Simulation summary

We ran PBEsol on Ti3NiPd2Ge3 [Amm2] (+3% uniaxial strain along [100]) and found that its cell volume per atom is 14.8 A^3/atom.
When beryllium telluride (BeTe) [R-3m] is calculated with HSE06+D3, the cell volume per atom is 23.4 A^3/atom.
We ran HSE03 on Hf3BN2 [Immm] and found that its cell volume per atom is 12.4 A^3/atom.
We ran PBEsol on TaMo3 [P2/m] and found that its cell volume per atom is 15.8 A^3/atom.